Calculated properties

The etch step (*Si)3CH + NF2(g) → (*Si)3C• + NHF2(g) (NF2• taking H) on 4H-SiC(0001̄) with a monolayer of H (one on each outermost C atom) (0.98 nm² cell) was studied in HSE06-D3(BJ)//r2SCAN+rVV10 with a ωB97M-V cluster correction (remark: not checked against measurements; on the hexagonally stacked one of this polytype's two terraces), where its ΔE (separated reactants → separated products) equals 1.12 eV.
Within HSE06, N replacing O complexed with Al replacing Zr (NO–AlZr) in HfZrO₄ (space group Pc) (polar orthorhombic phase, Hf and Zr in alternate (001) planes, charge +3, spin 1/2, on the O site with 1 Hf and 2 Zr at a mean 2.11 Å, about C1 symmetry, nucleus: O with 1 N at 1.32 Å, 1 Zr at 2.17 Å and 1 Hf at 2.51 Å, 1.32 Å from the atom with the most spin) is found to have a p-orbital spin population in the atom's PAW sphere of 0.177 electrons.
Within r²SCAN, an O atom (bonded to 1 In, 1 Ga and 2 Zn; 3.70 Å from the defect) at interstitial H (charge -1; as a hydroxyl; nearest metals Ga at 2.5 Å, In at 2.6 Å, Zn at 2.6 Å, Zn at 3.0 Å and In at 3.1 Å) in a-InGaZnO (In:Ga:Zn = 3:2:1) (remark: not checked against measurements; a learned potential made the glass; it may ionize in a larger cell; metals trap two of the electrons, and in HSE06 such forms are almost never as stable as charge +1; includes a lasting rearrangement of the glass; without the cell's charged background, about 0.2 eV higher per unit of positive charge; with the core hole its sign may differ) is found to have a ΔEB(O 1s, initial state) with respect to the pristine-film O average of 0.74 eV and an initial-state ΔBE(O 1s) vs. the same atom without the defect of 0.23 eV.
Within r2SCAN+rVV10, the band of the umbrella of CH3 bonded to N (one mode per cell) at the reacting site before the step O-Hf(NEtMe)(OH)2* + H2O → O-Hf(OH)3* + HNEtMe (earlier: Hf(NEtMe)4 binds at O-H and loses NEtMe as HNEtMe, then H2O replaces the grafted group's NEtMe with OH, releasing HNEtMe (twice)) on hydroxylated α-cristobalite SiO₂(101) (single silanols, 4.9 OH/nm²) (1.6 nm² cell) (remark: such values missed their lab check in r2SCAN+rVV10) is found to have a harmonic vibrational wavenumber ν̃ of 1444 cm⁻¹.
Within r²SCAN, interstitial Mo in amorphous TeO₂ (charge +4, mean over cells' lowest sites) (remark: a learned potential made the glass) is found to have a Mo Bader charge of 2.79 e and a total magnetization of 0.0 μB.
The recoil ejection of O from the surface of bare amorphous Al₂O₃ (kick along the outward normal to the O atom, which has 2 O-Al bonds to the surface and is outermost, 1.11 nm² cell at 0 K, one trajectory after a recoil of 11.21 eV) was studied in r2SCAN molecular dynamics (remark: a learned potential made the glass), where its vertical rise Δz of O at 56.4 fs equals 3.52 Å, its vertical rise Δz of O at 71.29 fs equals 4.01 Å and its vertical rise Δz of O at 89.53 fs equals 4.55 Å.
the gas-phase dissociation BCl2(hfac)⁻ → BCl(hfac) + Cl⁻ (hfac: hexafluoroacetylacetonato) was studied in ωB97M-V//ωB97X-D3(BJ) (remark: not checked against measurements), where its energy of dissociation at 0 K equals 2.05 eV.
Within r²SCAN, Ba on Hf's site next to Zr on Hf's site in monoclinic HfO2 (space group P21/c) (charge -2) (remark: such values missed their lab check, which had only other elements) is found to have a Hf 4f binding energy shift relative to defect-free bulk in the initial-state approximation (single atom 2.8 Å from the defect centre) of -0.50 eV.
Within r2SCAN ΔSCF on r2SCAN+rVV10 geometries, a surface Co atom (bonded to 7 Si, and to Hf of the adsorbate; 0.5 Å below the adsorbate-free surface's top heavy atom) beside intact adsorbed HfI4 on uncovered (111) face of CoSi₂ with a terminal silicon–cobalt–silicon trilayer (coverage 0.91 per nm²) (remark: its lab check passed, but had no case like this; its calibration, in a metal, may not carry over; at best metastable, as a reacted form is lower) is found to have a Co 2p3/2 BE (vs. EF, one-point calibration to experiment) of 778.75 eV.
Within HSE06, Ni on Li's site in ferroelectric LiTaO3 (space group R3c) is found to have a d_min(Ni–O), q = +3 of 1.85 Å, a distance of the Ni atom from the lattice site, charge +3 of 0.36 Å, a d_min(Ni–O), q = +2 of 1.89 Å, a distance of the Ni atom from the lattice site, charge +2 of 0.30 Å, a d_min(Ni–O), q = +1 of 2.06 Å and a distance of the Ni atom from the lattice site, charge +1 of 0.20 Å.
amorphous In-Ga-Zn oxide (In:Ga:Zn = 10:1:1) (defect-free) was studied in LAK on r2SCAN geometries (remark: such values missed their lab check, which had only other elements; a learned potential made the glass), where its mean ¹¹⁵In NQCC magnitude (C_Q, average of 7 quenched configurations) equals 199 MHz, its site-averaged absolute QCC (C_Q) of In-115, minimum among 7 quenched structures equals 189 MHz, its maximum over 7 quenched structures of the average absolute quadrupolar coupling C_Q for ¹¹⁵In equals 211 MHz and its 1σ quench-to-quench scatter of the mean absolute C_Q of ¹¹⁵In (7 quenched samples) equals 8 MHz.
RhAl deposition on RhAl(110) (Al/Rh termination) by thermal ALD with successive [RhCl(CO)₂]2, AlCl₃ and H₂ exposures (doses: 10 Pa for 2 s then 100 Pa for 10 s then 100 Pa for 10 s, with 5 s purges) was studied in a mean-field microkinetic model on rev-vdW-DF2 (worse than guessing on published processes) (remark: this model missed its lab check; growth from the precursor alone may be false; the model has no sink for the precursor's carbon, so any that stays limits growth; self-limited growth, off the film's composition), where its net Al GPC at 300 °C equals 0.063 atoms/nm² and its net Rh GPC at 300 °C equals 9.1 atoms/nm².
Within G0W0@ωB97X-D3(BJ)//ωB97X-D3(BJ), gaseous CrO2(OEt)2 (name: diethoxodioxochromium) (remark: not checked against measurements) is found to have an ionisation energy of occupied level 13, counted from the highest, degenerate levels grouped of 15.1 eV, an ionisation energy of occupied level 14, counted from the highest, degenerate levels grouped of 16.3 eV, an ionisation energy of occupied level 15, counted from the highest, degenerate levels grouped of 16.3 eV, an ionisation energy of occupied level 16, counted from the highest, degenerate levels grouped of 16.7 eV, an ionisation energy of occupied level 17, counted from the highest, degenerate levels grouped of 16.8 eV and an ionisation energy of occupied level 18, counted from the highest, degenerate levels grouped of 20.7 eV.
gaseous MgCp(vinyl)⁻ (doublet, anion of: (cyclopentadienyl)(vinyl)magnesium) was studied in ωB97X-D3(BJ) (remark: the ion is at best metastable), where its Hirshfeld charge on Mg equals 0.07 e, its Hirshfeld fragment charge of Cp equals -0.56 e, its Hirshfeld (stockholder) charge on the ethenyl ligand equals -0.50 e, its spin population (Hirshfeld) of the magnesium atom equals 0.72, its Hirshfeld spin population on the Cp ligand equals 0.17 and its Hirshfeld spin population of the vinyl group equals 0.11.
Within RPBE//rev-vdW-DF2, adsorbed AlCl₃ on the Al-terminated (110) surface of Al₃Ta at a preadsorbed Al coverage of 17.2 atoms nm⁻² (1.4 nm² cell) (remark: the same calculation in rev-vdW-DF2 missed its lab check on clean surfaces) is found to have an energy of adsorption (negative = exothermic) of -0.44 eV and a change in E_ads with respect to the pristine surface (positive = less strongly bound) of 1.01 eV.
Interstitial O complexed with Hf replacing Zr (Oᵢ–Hf_{Zr}) in monoclinic ZrO₂ (space group P2₁/c) (charge -2, atom: O with 3 Zr at 2.09 to 2.19 Å and 5 O at 2.36 to 2.62 Å, part of the defect) was studied in HSE06 ΔSCF on r2SCAN geometries (remark: such values missed their lab check), where its O 1s core-level binding energy shift relative to the average over O sites in the perfect crystal equals -1.39 eV.
Cd on Ga's site next to interstitial Ga in wurtzite GaN (space group P63mc) (charge +2, atom: N with 3 Ga at 1.88 to 1.96 Å and 1 Cd at 2.05 Å, 2.1 Å from the defect) was studied in PBEsol ΔSCF on r2SCAN geometries (remark: such values missed their lab check), where its ΔBE(N 1s) vs. defect-free bulk equals 0.16 eV.
Tc on Sn's site in rutile SnO2 (space group P42/mnm) (net spin 1 μB at charge +2 and 2 μB at charge +1) was studied in r²SCAN (remark: this method missed its lab check), where its (+2/+1) double donor level above the valence band equals 0.32 eV and its (+2/+1) double donor level below the conduction band equals 1.46 eV.
The reaction B-O + H2 → B-H + H-O of one molecule with one B-O bond in BSG oxide with a 4:15 B-to-Si atomic ratio (simulation cell Si₃₀B₈O₇₂) (at one 1.36 Å bond picked as typical, with the attacked B bonded to 3 O, and the leaving O to 1 B and 1 Si at an angle of 149° to the bond, in the product) was studied in r2SCAN+rVV10 (remark: the glass is a bond-switching model), where its atoms-in-molecules (AIM) charge on the B undergoing attack equals 2.25 e, its atoms-in-molecules (AIM) net charge of the leaving oxygen equals -1.46 e, its partial charge (Bader) on the attacking H of the molecule equals -0.65 e and its atoms-in-molecules (AIM) net charge of the transferred hydrogen equals 0.66 e.
Rh in place of one Ru atom 3.0 Å below the Ru(10-10) surface was studied in rev-vdW-DF2 (remark: this method missed its lab check on pure metals), where its substitution energy of Rh for Ru relative to bulk Rh and bulk Ru equals 0.04 eV and its solute segregation energy (zero at the corresponding site 4.6 Å deep, negative where this site is more stable) equals 0.10 eV.
gaseous YCl3(py) (name: trichloro(pyridine)yttrium) was studied in G0W0@ωB97X-D3(BJ)//ωB97X-D3(BJ) (remark: not checked against measurements), where its ionisation energy of occupied level 13, counted from the highest, degenerate levels grouped equals 17.5 eV, its ionisation energy of occupied level 14, counted from the highest, degenerate levels grouped equals 17.7 eV, its ionisation energy of occupied level 15, counted from the highest, degenerate levels grouped equals 19.2 eV, its ionisation energy of occupied level 16, counted from the highest, degenerate levels grouped equals 22.0 eV, its ionisation energy of occupied level 17, counted from the highest, degenerate levels grouped equals 23.3 eV and its ionisation energy of occupied level 18, counted from the highest, degenerate levels grouped equals 25.7 eV.
Within PBEsol on HSE06 geometries, a N-site vacancy complexed with Li replacing Al (VN–LiAl) in AlN (charge 0, spin 1/2, about Cs symmetry, nucleus: Al with 4 N at 1.88 to 1.91 Å, 3.0 Å from the atom with the most spin, mean of 2 alike) is found to have a ²⁷Al nuclear quadrupole coupling constant (NQCC) of -2.44 MHz and a Voronoi spin population of the atom of 0.003 electrons.
adsorbed CCHCHCHC on Ir(111) with preadsorbed O at 5.8 atoms/nm² (1.03 nm² cell) was studied in RPBE//rev-vdW-DF2 (remark: the same calculation in rev-vdW-DF2 missed its lab check on clean surfaces; the layer rearranges into a higher form than its reference, and a lower one may exist), where its formation energy referenced to gas-phase CH₄ and H₂ equals 7.08 eV and its change in E_ads with respect to the pristine surface (positive = less strongly bound) equals 1.04 eV.
Within r2SCAN + harmonic transition-state theory, a regular Ge-Ge bond near the interface of GeO2 on Ge(001) (1.1 Å into the Ge from interface 1, total charge 0, reaction: Ge-Ge + HCl → Ge-Cl + H-Ge) (remark: one path at one site in one model; may include a change elsewhere in the stack; an end point may not be fully relaxed; the path dips below its end; only H's modes are counted; no tunnelling; not checked against measurements) is found to have a factor by which the reverse reaction is faster with hydrogen than with deuterium at 125 °C of 2.2 and a factor by which the reverse reaction is faster with hydrogen than with deuterium at 400 °C of 1.7.